First-principles data

At the hybrid DFT (HSE06) level, Pb4SSe2Te [P2/m] (+0.8% biaxial strain in the (001) plane) shows a computed band gap Eg of 0.63 eV.
According to HSE12s, LaScP2 [P4/mmm, #123] has a computed band gap Eg of 0.00 eV.